DFT results

harmonic transition-state theory on RPBE//rev-vdW-DF2 gives CoH(PF$_{3}$)$_{4}$(a) + H(a) → Co(PF$_{3}$)$_{4}$(a) + H$_{2}$(a) on CoSi$_{2}$(111) (Si-terminated) (remark: the surface itself rearranges; probably too high; only an estimate, as no saddle converged) a lg(k$_{rev}$/s⁻¹) at 300 °C, site-normalised, unit coverages of 13.1. harmonic transition-state theory on rev-vdW-DF2 gives the surface reaction Al(CH3)3(ads) + RuF5(ads) → Al(CH3)3F(ads) + RuF4(ads) on Ru(0001) (remark: this method missed its lab check on barriers; a bond is so stretched that an adsorbate may be little more than its pieces; a pose with a barely broken bond is lower; a lower path, on which other bonds change too, may exist; no saddle, as the path falls straight to the products; further bonds break past the saddle) a lg(k$_{rev}$/s⁻¹) at 300 °C, site-normalised, unit coverages of -5.7. harmonic transition-state theory on rev-vdW-DF2 gives the reaction MoHCp2* → MoH(Cp)* + (Cp)* on Si-terminated tetragonal MoSi2(112) (remark: this method missed its lab check on barriers; the surface itself rearranges) a lg(k$_{rev}$/s⁻¹) at 300 °C, site-normalised, unit coverages of -6.7. harmonic transition-state theory on optB88-vdW//rev-vdW-DF2 predicts that Al(N(CH$_{3}$)$_{2}$)3* + Ta(CH$_{3}$)$_{3}$Cl$_{2}$* → Al(N(CH$_{3}$)$_{2}$)3Cl* + Ta(CH$_{3}$)$_{3}$Cl* on the Al-terminated Al$_{3}$Ta(110) surface (remark: the same calculation in rev-vdW-DF2 missed its lab check on barriers) has a lg(k$_{rev}$/s⁻¹) at 300 °C, site-normalised, unit coverages of -3.0. harmonic transition-state theory on RPBE//rev-vdW-DF2 gives CH$_{3}$CH$_{2}$CH$_{3}$* decomposition to CH$_{3}$CH$_{2}$CH$_{2}$* + H* on the Si termination of C49-TiSi$_{2}$(021) in the a < c < b cell setting a lg(k$_{rev}$/s⁻¹) at 300 °C, site-normalised, unit coverages of -2.7 and a log10 of the reactive sticking probability at 300 °C of -18.7. harmonic transition-state theory on RPBE//rev-vdW-DF2 gives Al(iPr-amd)I2* → AlI$_{2}$* + iPr-amd* on Al/Co-terminated CoAl(110) (iPr-amd: N,N'-diisopropylacetamidinate) (remark: a bond is so stretched that an adsorbate may be little more than its pieces; only an estimate, as no saddle converged; further bonds break past the saddle) a lg(k$_{rev}$/s⁻¹) at 300 °C, site-normalised, unit coverages of -7.7. harmonic transition-state theory on optB88-vdW//rev-vdW-DF2 gives hydrogen abstraction from H$_{2}$O$_{2}$* by acac*, yielding OOH* and Hacac*, on Ir(111) (Hacac: acetylacetone (enol), acac: acetylacetonate) (remark: the same calculation in rev-vdW-DF2 missed its lab check on barriers; a lower minimum than the products' lies just after the saddle) a lg(k$_{rev}$/s⁻¹) at 300 °C, site-normalised, unit coverages of 13.1. harmonic transition-state theory on rev-vdW-DF2 gives the reaction CuI* → Cu* + I* on Al-terminated θ-CuAl2(001) (remark: this method missed its lab check on barriers; the surface itself rearranges; the saddle has no imaginary mode on a rigid slab) a lg(k$_{rev}$/s⁻¹) at 300 °C, site-normalised, unit coverages of 11.4. harmonic transition-state theory on r²SCAN+rVV10//rev-vdW-DF2 gives the reaction Ta(NH)I3* → TaI3* + NH* on N-terminated ε-TaN(10-11) (remark: the same calculation in rev-vdW-DF2 missed its lab check on barriers; only an estimate, as no saddle converged; a reactant or product has no intact minimum) a lg(k$_{rev}$/s⁻¹) at 300 °C, site-normalised, unit coverages of 3.9. harmonic transition-state theory on optB88-vdW//rev-vdW-DF2 gives the reaction MoCp(NO)* → Mo(NO)* + (Cp)* on Mo(110) (remark: the same calculation in rev-vdW-DF2 missed its lab check on barriers; a ligand is bound by another atom than usual; the path may rise further; only an estimate, as no saddle converged) a lg(k$_{rev}$/s⁻¹) at 300 °C, site-normalised, unit coverages of 7.1. harmonic transition-state theory on optB88-vdW//rev-vdW-DF2 predicts that the surface reaction Al(C2H5)3* + TiI4* → Al(C2H5)3I* + TiI3* on the Al-terminated γ-TiAl(110) surface (remark: the same calculation in rev-vdW-DF2 missed its lab check on barriers; only an estimate, as no saddle converged) has a lg(k$_{rev}$/s⁻¹) at 300 °C, site-normalised, unit coverages of 1.1. harmonic transition-state theory on RPBE//rev-vdW-DF2 gives the reaction SiF2I2* → SiF2I* + I* on Si-terminated NbSi2(10-12) (remark: the saddle is mainly another motion than the bond's breaking) a lg(k$_{rev}$/s⁻¹) at 300 °C, site-normalised, unit coverages of -0.7 and a log10 of the reactive sticking probability at 300 °C of -9.7. harmonic transition-state theory on r²SCAN+rVV10//rev-vdW-DF2 gives WBr5* + Si* → WBr4* + SiBr* on Si-terminated tetragonal WSi2(112) (remark: the same calculation in rev-vdW-DF2 missed its lab check on barriers; the surface itself rearranges; further bonds break past the saddle) a lg(k$_{rev}$/s⁻¹) at 300 °C, site-normalised, unit coverages of 5.8. harmonic transition-state theory on rev-vdW-DF2 gives the reaction CO2* → CO* + O* on Si-terminated PtSi(011) (axes b < a < c) (remark: this method missed its lab check on barriers; the surface itself rearranges) a lg(k$_{rev}$/s⁻¹) at 300 °C, site-normalised, unit coverages of 11.7. harmonic transition-state theory on RPBE//rev-vdW-DF2 predicts that the reaction ZnCl2* → ZnCl* + Cl* on Rh(111) precovered with 11.9 Zn per nm² (1.01 nm² cell) (remark: the surface itself rearranges; the layer rearranges into a higher form than its reference, and a lower one may exist) has a lg(k$_{rev}$/s⁻¹) at 300 °C, site-normalised, unit coverages of 11.1. harmonic transition-state theory on rev-vdW-DF2 gives the surface step W(C$_{2}$H$_{5}$)F$_{5}$* + H* → WF$_{5}$* + C$_{2}$H$_{6}$* on the (110) face of tungsten (remark: this method missed its lab check on barriers; only an estimate, as no saddle converged; a reactant or product has no intact minimum) a lg(k$_{rev}$/s⁻¹) at 300 °C, site-normalised, unit coverages of 0.0. harmonic transition-state theory on optB88-vdW//rev-vdW-DF2 gives the reaction cyclo[CH(SiI2)CHCHCHCH]* → (Cp)* + SiI2* on Ni/Si-terminated NiSi(111) (remark: the same calculation in rev-vdW-DF2 missed its lab check on barriers; the surface itself rearranges; a bond is so stretched that an adsorbate may be little more than its pieces) a lg(k$_{rev}$/s⁻¹) at 300 °C, site-normalised, unit coverages of 5.8. harmonic transition-state theory on r²SCAN+rVV10//rev-vdW-DF2 gives the reaction Mo((CH3)3CN)* → Mo* + (CH3)3CN* on Mo/N-terminated β-Mo2N(001) (remark: the same calculation in rev-vdW-DF2 missed its lab check on barriers; the barrier may be too low, as DFT didn't follow the whole path) a lg(k$_{rev}$/s⁻¹) at 300 °C, site-normalised, unit coverages of 8.6. harmonic transition-state theory on r²SCAN+rVV10//rev-vdW-DF2 predicts that the surface reaction SiI$_{2}$OCH(CH$_{2}$N(CH$_{3}$)$_{2}$)(CH$_{3}$)(ads) → dmap(ads) + SiI$_{2}$(ads) on δ-Ni$_{2}$Si(100) (Ni termination, b < a < c) (dmap: 1-dimethylamino-2-propoxide) (remark: the same calculation in rev-vdW-DF2 missed its lab check on barriers; a bond is so stretched that an adsorbate may be little more than its pieces; a lower path, on which other bonds change too, may exist) has a lg(k$_{rev}$/s⁻¹) at 300 °C, site-normalised, unit coverages of 2.0. harmonic transition-state theory on RPBE//rev-vdW-DF2 gives the reaction Cu(hfac)(cod)* → Cu(cod)* + hfac* on Cu(111) (cod: 1,5-cyclooctadiene, hfac: hexafluoroacetylacetonate) (remark: a lower minimum than the products' lies just after the saddle; no saddle was found on the path) a lg(k$_{rev}$/s⁻¹) at 300 °C, site-normalised, unit coverages of 3.1. harmonic transition-state theory on optB88-vdW//rev-vdW-DF2 gives SiH$_{3}$(ads) → SiH$_{2}$(ads) + H(ads) on the Ni(111) surface (remark: the same calculation in rev-vdW-DF2 missed its lab check on barriers) a lg(k$_{rev}$/s⁻¹) at 300 °C, site-normalised, unit coverages of 10.6. harmonic transition-state theory on RPBE//rev-vdW-DF2 gives SiBr$_{3}$Cl* → SiBr$_{2}$Cl* + Br* on the Si-terminated Mo$_{3}$Si(110) surface (remark: DFT didn't follow the whole path) a lg(k$_{rev}$/s⁻¹) at 300 °C, site-normalised, unit coverages of -1.1 and a log10 of the reactive sticking probability at 300 °C of -10.3. harmonic transition-state theory on r²SCAN+rVV10//rev-vdW-DF2 gives RuCl(CO)* → RuCl* + CO* on I-precovered, Al-terminated RuAl(100) (5.6 I/nm²) (1.07 nm² cell) (remark: the same calculation in rev-vdW-DF2 missed its lab check on clean surfaces' barriers; the surface itself rearranges; the barrier may be too high, as the path starts above the reactants' lowest state; the saddle has no imaginary mode on a rigid slab) a lg(k$_{rev}$/s⁻¹) at 300 °C, site-normalised, unit coverages of 5.0. harmonic transition-state theory on optB88-vdW//rev-vdW-DF2 gives the reaction NiCp(NO)* → Ni(Cp)* + NO* on Si-terminated NiSi2(111) (remark: the same calculation in rev-vdW-DF2 missed its lab check on barriers; the surface itself rearranges) a lg(k$_{rev}$/s⁻¹) at 300 °C, site-normalised, unit coverages of 5.3.